DFT results

| crystal | space group | system | functional | remark | result |
|---|---|---|---|---|---|
| single Cl atom inserted into amorphous TaN | - | averaged over supercells, no ZPE correction | r²SCAN | not checked against measurements; an unconverged hop may be higher; the glass itself settled at a saddle, which makes this unsure; leaves out a cell with no converged saddle; for H in metallic glasses such barriers are mostly above the measured ones; a learned potential made the glass | activation energy for permeation per atom relative to Cl2 gas 3.97 eV |
| MoPt | Pmma | (111) top surface, current along [1-10], single crystal with fully diffuse surfaces | r2SCAN + a Boltzmann size-effect model | not checked against measurements; its bulk resistivity comes from a calculation that missed its lab check | thin-film resistivity at 295 K and 5 nm thickness 26.1 micro-ohm cm; thin-film resistivity at 295 K and 10 nm thickness 20.6 micro-ohm cm; thin-film resistivity at 295 K and 20 nm thickness 17.8 micro-ohm cm |
| the gas-phase dissociation Ga(SiH3)⁺ → Ga⁺ + SiH3 | - | - | ωB97M-V//ωB97X-D3(BJ) | not checked against measurements | ΔE of dissociation at 0 K 0.78 eV |
| gaseous TiOCl2 | - | name: dichlorooxotitanium | binary-encounter-Bethe (BEB) theory on Hartree-Fock orbitals with an ωB97M-V threshold | not checked against measurements; Hartree-Fock's electronic state may differ from DFT's | total cross section for ionization by electron impact at 12 eV 0.0149 Å²; total cross section for ionization by electron impact at 15 eV 0.786 Å²; total cross section for ionization by electron impact at 20 eV 3.31 Å²; total cross section for ionization by electron impact at 30 eV 6.60 Å²; total cross section for ionization by electron impact at 50 eV 9.38 Å²; total cross section for ionization by electron impact at 70 eV 10.1 Å² |
| α-quartz SiO2 | P3221 | As on Si's site, charge 0, spin 1/2, about C2 symmetry, nucleus: Si with 4 O at 1.61 to 1.62 Å, 3.09 Å from the atom with the most spin, mean of 2 alike | PBEsol on HSE06 geometries | this charge is never the stable one; the isotropic part lacks core polarization | ²⁹Si isotropic hyperfine coupling constant 2.17 MHz; anisotropic ²⁹Si hyperfine constant b (A∥ = a + 2b) -1.52 MHz |
| thermal ALD of CuAl2 on Al-terminated θ-CuAl2(001) from Cu(acac)2, then Al(CH3)3 | - | doses: 10 Pa for 2 s then 100 Pa for 10 s, with 5 s purges, acac: acetylacetonate | a mean-field microkinetic model on r2SCAN+rVV10//rev-vdW-DF2 (worse than guessing on published processes) | this model missed its lab check; the precursor already loosens a ligand as it lands; the model has no sink for the precursor's carbon, so any that stays limits growth; saturation is unsure, as dense layers rebuild the surface; no growth of CuAl2, with solid Al2O3 favoured; that may be false, as this functional puts deposition too far uphill; not yet steady | net Al GPC at 200 °C 0.0077 atoms/nm²; net Cu GPC at 200 °C 0.00 atoms/nm² |
| Se vacancy with added 2 F near the interface of amorphous HfO2 on monolayer WSe2 | - | distance to interface 1 = 1.6 Å, in 1L-WSe2 | HSE06+D3(BJ) | one site in one model; not checked against measurements | −ΔE for the capture of 2 free F atoms, with q = 0 before and after capture 9.33 eV; −ΔE for the capture of 2 free F atoms, with q = -1 before and after capture 9.47 eV; −ΔE for the capture of 2 free F atoms, with q = -2 before and after capture 9.54 eV; binding energy (positive if bound) relative to 2 free F atoms (Fermi level at the VBM of monolayer WSe2) 9.33 eV; binding energy (positive if bound) relative to 2 free F atoms (Fermi level at mid-gap of monolayer WSe2) 9.33 eV; binding energy (positive if bound) relative to 2 free F atoms (Fermi level at the CBM of monolayer WSe2) 9.54 eV |
| bare Cu2O(111) | - | ordered monolayer of the thiol C12H23F3S (R-SH → RS* + H*, R = 12,12,12-trifluorododecyl, H* on a surface anion) | BEEF-vdW on rev-vdW-DF2 geometries | not checked against measurements; a non-stoichiometric surface may be more stable; a small difference, which magnifies errors; at one density or more, includes a rearrangement of the surface | reaction energy per additional molecule as coverage goes from 2.15 to 3.23 nm⁻² (negative if favourable) -2.5 eV |
| wurtzite AlN doped with In (16.7% of all cation sites), with the dopants restricted to alternating c-planes | - | relaxed lattice, Al40In8N48 simulation cell, single ferroelectric domain | GGA-PBEsol | not checked against measurements | elastic tensor component C11 337 GPa; elastic tensor component C12 128 GPa; elastic tensor component C13 103 GPa; elastic tensor component C33 343 GPa; elastic tensor component C44 93 GPa |
| the gas-phase reaction TeHEt → TeH + Et | - | - | PBE0-D3(BJ) | - | Te-C bond distance to the departing ligand in the reactant complex 2.153 angstrom; total Wiberg-Mayer bond index to the leaving ligand 0.98; reciprocal of the compliance constant of the bond that breaks 203 N/m; Σq_Bader over the atoms of the leaving ligand, reactant state -0.16 e; vertical electronic dissociation energy (unrelaxed fragments) 273 kJ mol⁻¹ |
| interfacial H in the Mo(110)/SiO2(0001) coincidence interface (crystalline SiO2, α-quartz structure, O-terminated) | - | 1.19 nm² of interface per solute atom, surface cell ratio 17:6, relative rotation 4.7°, residual SiO2 strain -0.9% / -4.3% | r²SCAN | not checked against measurements; an idealized interface, with no sites tried inside the SiO2; the partner has distorted | lowest segregation energy, referenced to an interstitial site in bulk Mo (negative values favour segregation) -1.08 eV |
| interstitial H near the interface of amorphous Al2O3 on amorphous InGa3Zn2O8 | - | 2.6 Å into the amorphous Al2O3 from interface 1, bonded to 1 O at charge +1, bonded to 1 Al at charge -1 | HISS | one site in one model; one charge is only metastable; the same calculation in HSE06 missed its lab check | Et − Ev (+1/0), a-InGa3Zn2O8 6.38 eV; Et − Ev (+1/-1), a-InGa3Zn2O8 4.62 eV |
| one W atom on a free-standing trigonal-prismatic (1H) WSe2 monolayer missing one Se atom from its upper face | - | landing site for approach from below | r2SCAN+rVV10 | this method missed its lab check | Δz from the sheet mid-plane (positive upward) -3.27 angstrom |
| cyclo[CH(SiI)CHCHCHCH](ads) → cyclo[CH(Si)CHCHCHCH](ads) + I(ads) over Si-terminated Mo3Si (110) | - | - | rev-vdW-DF2 | this method missed its lab check | transition-state energy relative to the adsorbed reactant 0.33 eV |
| gas-phase reaction TiCp2Me2 + H2O → TiCpMe2(OH) + CpH | - | - | transition-state theory on r2SCAN-D4//PBE0-D3(BJ) | not checked against measurements; the barrier from the reactants' complex may be much higher | log10 of the pseudo-first-order rate constant in s⁻¹ at 100 Pa of co-reactant and 200 °C -5.4; log10 of the pseudo-first-order rate constant in s⁻¹ at 100 Pa of co-reactant and 300 °C -3.9; log10 of the pseudo-first-order rate constant in s⁻¹ at 100 Pa of co-reactant and 400 °C -2.9 |
| aqueous conversion of [Cu(C2HO4)(H2O)5]⁺ (octahedral, doublet, ligand bound by 1 carboxyl O, protonated at carboxyl O) to [Cu(C2HO4)(H2O)3]⁺ (square pyramidal, doublet, ligand bound by 2 carboxyl O, protonated at carboxyl O) | - | balanced by liquid water; ligand, in any protonation state: oxalate | r2SCAN-D4/SMD//B3LYP-D4 with no outer waters | not checked against measurements | ΔG°(25 °C) 1.3 kJ mol⁻¹ |